DFT results

Within DFT-HSE06, neutral antisite Nb on the W sublattice in N3 Nb1 Ti1 W1 (space group P3m1, #156) (24-atom cell) is found to have a DOS within ~0.4 eV of EF of 0.203 states/eV per atom. V8 W5 (space group R-3m, #166) was studied in v2-sregTM, where its DOS within ~0.4 eV of EF equals 0.871 states/eV per atom. Within DFT-HSE06, Si4 Zr5 (space group P6_3/mcm, #193) is found to have a DOS within ~0.4 eV of EF of 0.379 states/eV per atom. Within DFT-PBEsol, Ag6 Al1 Mg1 (space group P4/mmm, #123) is found to have a DOS within ~0.4 eV of EF of 0.283 states/eV per atom. Pu1 Rh3 (space group R-3m, #166) was studied in WC (remark: doubtful: a missing or small moment may come from starting with too little spin, or none), where its DOS within ~0.4 eV of EF equals 3.470 states/eV per atom. Sr substituting for Ba (4-fold site) in Ba5As2 (space group C2/c) (10% Sr) was studied in r2SCAN+D3(BJ), where its DOS within ~0.4 eV of EF equals 0.825 states/eV per atom. Within HISS, a Ni substitutional on Zn in Au1 Ge1 Zn1 (space group F-43m, #216) (1 in 8) is found to have a DOS within ~0.4 eV of EF of 0.281 states/eV per atom. A W substitutional on Tc in Br3 Tc1 (space group Pmmn, #59) (12.5% W) was studied in rVV10, where its DOS within ~0.4 eV of EF equals 0.939 states/eV per atom. A Sc substitutional on Hf in Ca1 Hf2 Ir2 (space group I4/mmm, #139) (1 in 10) was studied in BEEF-vdW, where its DOS within ~0.4 eV of EF equals 0.595 states/eV per atom. Within DFT (LDA), Cd substituting for Bi in Zr2BiAs (space group P63/mmc) (1 in 8) is found to have a DOS within ~0.4 eV of EF of 0.470 states/eV per atom. In4Sc2Ag5Pd (space group I4mm) was studied in OFR2, where its DOS within ~0.4 eV of EF equals 0.341 states/eV per atom. Within DFT-PBEsol, a Sb substitutional on W (site 2 of 3) in N4 Ta1 W3 (space group Pmm2, #25) (1 in 12) is found to have a DOS within ~0.4 eV of EF of 0.406 states/eV per atom.